Computed values

- ZrW4Mo5 in P4/mmm: EAM (force field) (remark: without LO-TO splitting) highest-frequency Γ mode without LO–TO splitting 242 cm-1
- Nb8V2Mo in C2/m: MACE-MPA-0 (machine-learned potential) (remark: without LO-TO splitting) highest-frequency Γ mode without LO–TO splitting 215 cm-1